First-principles data

SevenNet-0 (machine-learned potential) gives VZnGa [P6₃/mmc, hexagonal] (at 6 GPa) a V/N of 13 A^3/atom.